Task: estimate the r²SCAN result for Ga_Si point defect close to the interface of amorphous SiO₂ on amorphous InGaZnO₄ (at a depth of 1.9 Å in amorphous SiO₂ from interface 1, 4-fold coordinated by O) (remark: one site in one model; shallow levels aren't counted).
Answer: stable charge with the Fermi level at the VBM of amorphous InGaZnO4 0.00 e and stable charge with the Fermi level at the CBM of amorphous InGaZnO4 -1 e